With r2SCAN, we obtain for trigonal Cs$_{6}$OSe$_{2}$ (P$\bar{3}$m1) a mean atomic volume of 38.7 Å3/atom.
Calculations on trigonal CdTiTeO$_{6}$ (P312) with PBEsol yield a mean atomic volume of 12.3 Å3/atom.